Calculations on monoclinic C1 Ge3 Si4 (space group Cm, No. 8) with GFN1-xTB (tight binding) yield a volume of 20 Å³ per atom.